First-principles data

[r²SCAN-D4/SMD//B3LYP-D4 with no outer waters and a literature proton hydration energy] formation of [Ge(H2SiO4)(OH)4]²⁻(aq) and H⁺(aq) from [Ge(H3SiO4)(OH)4]⁻(aq), ligand, in any protonation state: silicate (remark: the same calculation in ωB97M-V/SMD missed its lab check; the method's mean absolute error on like measurements is 4.0 log units): pK_a at 25 °C = 16.9
[PBEsol] 2-atom Mo cluster on bare bixbyite In2O3(111), putative global minimum, including any reaction with the surface (remark: the same calculation in r2SCAN+rVV10 missed its lab check; it reacts with the surface, and a lower structure may well be missing): average adatom–adatom binding energy per atom of the cluster, isolated-adatom reference (positive = attractive) = -0.31 eV, excess energy per atom relative to the bulk metal = 0.95 eV, per-atom atomization energy of the supported cluster, to free atoms and the bare surface = 6.17 eV
[binary-encounter-Bethe (BEB) theory on Hartree-Fock orbitals with an ωB97M-V threshold] gaseous CF3COF, name: trifluoroacetyl fluoride (remark: not checked against measurements): k_ion (Maxwellian electrons, kBT = 2 eV) = 1.5e-17 m³/s, k_ion (Maxwellian electrons, kBT = 3 eV) = 2.2e-16 m³/s, k_ion (Maxwellian electrons, kBT = 5 eV) = 2.7e-15 m³/s, k_ion (Maxwellian electrons, kBT = 10 eV) = 2.5e-14 m³/s
[r²SCAN ΔSCF on r²SCAN+rVV10 geometries] (100)-oriented Si0.5Ge0.5 in the 2×1 dimer reconstruction with one chemisorbed H at every dimer atom, O atom (in C4H12HfO4; bonded to C and Hf; O-C 1.40 Å, O-Hf 1.95 Å) of reacted Hf(OMe)4 (inserted into a surface Ge-Si bond), adsorbate coverage of 0.82 per nm² (remark: not checked against measurements; one random arrangement of the alloy; other products may be lower): change in oxygen 1s binding energy from that of oxygen bonded to carbon and hafnium in hafnium(IV) methoxide vapour = -0.93 eV, initial-state part of the O 1s shift (relative to O bonded to C and Hf in gaseous Hf(OMe)4) = 0.56 eV, final-state (screening) part of the O 1s shift (relative to O bonded to C and Hf in gaseous Hf(OMe)4) = -1.49 eV
[RPBE//r²SCAN+rVV10] β-Si3N4(0001) surface with 6.0 NH2/nm² and 6.0 NH/nm², reaction N-H* + MoCl5 → N-MoCl4* + HCl (first ligand exchange), 1.50 nm² simulation cell (remark: r2SCAN+rVV10 missed its lab check on barriers; a lower path may exist): barrier height referenced to the adsorbed state = 0.65 eV, apparent activation energy (TS relative to the separated reactants) = 0.60 eV, activation energy of the reverse reaction starting from an intermediate = 0.25 eV
[r²SCAN] BaNi2Ge2 (I4/mmm), r2SCAN structure: ρλ along the a axis at constant λ = 10.7 ×10⁻¹⁶ Ω m², (ρ₀λ)_c, constant mean free path = 30.4 ×10⁻¹⁶ Ω m², constant-mean-free-path ρλ (harmonic mean over the three principal axes) = 13.6 ×10⁻¹⁶ Ω m²
[PBEsol (partly with r²SCAN force constants) + T-matrix and Boltzmann transport] zinc-blende BP, Ni at an interstitial site (Ni_i), neutral, defect concentration 1 × 10²⁰ cm⁻³ (remark: the same calculation in r2SCAN missed its lab check): mean phonon scattering rate at 1.5 THz due solely to defect-induced IFC changes = 0.091 ns⁻¹, mean phonon scattering rate at 2 THz due solely to defect-induced IFC changes = 0.31 ns⁻¹, mean phonon scattering rate at 3 THz due solely to defect-induced IFC changes = 1.9 ns⁻¹, mean phonon scattering rate at 4 THz due solely to defect-induced IFC changes = 7.9 ns⁻¹, mean phonon scattering rate at 6 THz due solely to defect-induced IFC changes = 87 ns⁻¹, mean phonon scattering rate at 8 THz due solely to defect-induced IFC changes = 51 ns⁻¹
[r²SCAN ΔSCF] low-density amorphous InGaZnO4 (5.53 g/cm³), O atom (neighbours Ga at 1.87 Å (which has 4 O), Zn at 1.96 Å (4 O), Zn at 2.02 Å (4 O), Zn at 2.07 Å (4 O)), defect-free, melt-quenched sample 7 (remark: not checked against measurements; a learned potential made the glass): EB(O 1s) − ⟨EB(O 1s, defect-free film)⟩ = 0.68 eV
[r²SCAN+rVV10] a free-standing (001) film of 6 cation layers cut from antipolar orthorhombic (Pbca) ZrO2, indexed on a 10.1 × 5.3 × 5.1 Å cell, at -3% biaxial strain, bare (remark: not checked against measurements): interlayer spacing between cation layers 1 and 2 (numbered from the surface, averaged over both faces) = 2.574 angstrom, interlayer spacing between cation layers 2 and 3 (numbered from the surface, averaged over both faces) = 2.603 angstrom, interlayer spacing between cation layers 3 and 4 (numbered from the surface, averaged over both faces) = 2.598 angstrom
[r²SCAN+rVV10//rev-vdW-DF2] SiH3* → SiH2* + H* on the Mo/Si-terminated (110) surface of tetragonal MoSi2 (remark: not checked against measurements): energy change of the surface reaction, each species adsorbed on its own = -0.34 eV
[scalar-relativistic r²SCAN] isolated Cr⁰–Nb⁰ atom pair, lowest-energy electronic state found: energy of the HOMO with the atoms 0.25 Å apart = -4.75 eV, energy of the HOMO with the atoms 0.3 Å apart = -5.65 eV, energy of the HOMO with the atoms 0.35 Å apart = -5.65 eV, energy of the HOMO with the atoms 0.4 Å apart = -5.23 eV, energy of the HOMO with the atoms 0.45 Å apart = -4.63 eV, energy of the HOMO with the atoms 0.5 Å apart = -3.50 eV
[HSE06 + Boltzmann transport with a constant relaxation time] rock-salt TiN (Fm-3m, No. 225), r²SCAN geometry (remark: the same calculation in r2SCAN missed its lab check on Hall coefficients for a constant mean free path): ordinary low-field Hall coefficient RH at 295 K (negative for electrons) = -0.940 ×10⁻¹⁰ m³/C
[HSE06 (partly with r²SCAN force constants) + T-matrix and Boltzmann transport] monoclinic HfO2 (P21/c, No. 14), O vacancy, 3-fold O site, neutral charge state, orientationally averaged (remark: the same calculation in r2SCAN missed its lab check; the host's anharmonic force constants fit less well than usual; a lower structure may have been missed; this charge state may not be the stable one): κph (T = 300 K, n_def = 1 × 10¹⁷ cm⁻³) = 13.1 W m-1 K-1, phonon heat conductivity for 1 × 10¹⁸ defects per cubic centimetre at 300 K = 13.0 W m-1 K-1, lattice thermal conductivity at 300 K for a defect concentration of 1 × 10¹⁹ cm⁻³ = 12.9 W m-1 K-1, kph (300 K, defect conc. 1e20 cm⁻³) = 11.5 W m-1 K-1, phonon heat conductivity for 1 × 10²¹ defects per cubic centimeter at 300 K = 7.42 W m-1 K-1
[PBEsol] Cu3Al (Pmmn), randomly placed Cu atoms on Al sites, 6.2 per 100 lattice sites, or 25% of the Al sites: g(EF), electronic density of states per atom at the Fermi level = 0.30 states/(eV atom)
[PBEsol on r²SCAN geometries] AlIr (Pm-3m, No. 221), Sc substituting for Al at the (110) antiphase boundary, fault vector 1/2[1-11], slid laterally off the ideal configuration (remark: not checked against measurements): segregation energy at the site closest to the fault plane (negative = bound) = 0.117 eV
[r²SCAN+rVV10] monoclinic As2Se3 (P21/c), interstitial W (remark: the spin is unsure; a lower state may be missing): number of unpaired electrons (q = +3) = 3, number of unpaired electrons (q = +2) = 0.0, number of unpaired electrons (q = +1) = 1, number of unpaired electrons (q = 0) = 0.0, number of unpaired electrons (q = -2) = 0.0, μ_W in the PAW sphere at defect charge state q = +3 = 2.19 μ_B
[LDA] layered hexagonal AlN alloyed with Sc (25% of the cation sublattice), flat layers imposed, epitaxially strained to the (0001) plane of the wurtzite phase at +1% biaxial strain, single Al36Sc12N48 SQS (remark: not checked against measurements): lattice parameter a = 3.235 angstrom, unit-cell parameter c = 4.354 angstrom
[ωB97M-V//PBE0-D3(BJ)] the gas-phase reaction Sn(NH2)3(NMe2) → Sn(NH2)2(NMe2) + NH2 (remark: not checked against measurements): ΔH_diss(298 K) of the bond = 302.1 kJ mol⁻¹, reaction Gibbs free energy at 298 K and 1 bar = 252 kJ mol⁻¹, reaction Gibbs free energy at 500 K and 1 bar = 218 kJ mol⁻¹, reaction Gibbs free energy at 700 K and 1 bar = 184 kJ mol⁻¹
[PBE0-D3(BJ)] gas-phase reaction BH3(NHMe2) → BH3 + HNMe2: R(B-N_LG) in the reactant, LG = leaving group = 1.623 angstrom, Wiberg-Mayer bond order to the leaving group (total) = 0.74, relaxed force constant of the bond that breaks = 215 N/m, Σq_Bader over the atoms of the leaving ligand, reactant state = 0.07 e, electronic dissociation energy to unrelaxed fragments = 240 kJ mol⁻¹
[r²SCAN + SOC] rock-salt ZrAs, r²SCAN geometry (remark: the lattice has imaginary phonons at 295 K in one or more functionals): ρλ at constant λ = 10.3 ×10⁻¹⁶ Ω m²
[transition-state theory on ωB97M-V//r²SCAN+rVV10] amorphous SiO2 with 4.1 OH per nm², tris(dimethylamino)(methyl)silane adsorbed, 1.45 nm² cell (remark: not checked against measurements; one patch of a glass that a learned potential made; the slab has a lower form): Arrhenius activation energy for molecular desorption (250 °C) = 1.12 eV, base-10 logarithm of the rate constant for desorption of the intact molecule in s⁻¹ at 150 °C = 7.1, base-10 logarithm of the rate constant for desorption of the intact molecule in s⁻¹ at 250 °C = 9.7, base-10 logarithm of the rate constant for desorption of the intact molecule in s⁻¹ at 350 °C = 11.4, base-10 logarithm of the rate constant for desorption of the intact molecule in s⁻¹ at 450 °C = 12.6
[transition-state theory with Eckart tunneling on PW6B95-D3(BJ)//ωB97X-D3(BJ)] the gas-phase addition OsO4 + SiH4 → OsO2(SiH3O)(OH) (remark: not checked against measurements; may be far slower at low pressure): log10 k_HPL at 100 °C (k in cm³/molecule/s) = -21.5, log10 k_HPL at 200 °C (k in cm³/molecule/s) = -19.5, log10 k_HPL at 300 °C (k in cm³/molecule/s) = -18.2, log10 k_HPL at 400 °C (k in cm³/molecule/s) = -17.3
[RPBE on r²SCAN+rVV10 geometries] single Fe atom on freestanding 1H-WS2 monolayer with two adjacent S vacancies in the top S layer (remark: not checked against measurements): Ea for penetration of the sheet from above, from the landing site = 3.71 eV, penetration barrier from below, relative to the landing site = 1.95 eV
[PBEsol] perovskite-type SrZrO3, single-domain (001) film, +1% biaxial epitaxial strain, Pnma, apc ≤ bpc, at 0 K and constant strain (remark: not checked against measurements): smallest principal value of the zero-frequency dielectric tensor = 38.0, middle eigenvalue of the static dielectric tensor = 39.1, highest principal value of the static permittivity tensor = 46.7